cubic Ba₂WTiO₆ (barium tungsten titanium oxide) [Fm3̄m, No. 225] | r2SCAN meta-GGA | density 7.678 g/cm³ | mean distance to the nearest neighbour 2.165 Å | lattice constant a 8.047 Å | mean distance from the Ba site to its 12 nearest neighbours 2.845 Å